potassium tetrafluorogallate(100) surface (I4̄m2) (t_film = 7.4 Å) was studied in LAK (remark: doubtful: it includes the strain energy of another functional's geometry), where its surface energy per unit area equals 0.14 J/m^2.